First-principles data

crystal  space group  method  bulk modulus B [GPa]
AgCuHgS4Sn  I-4  PBEsol  68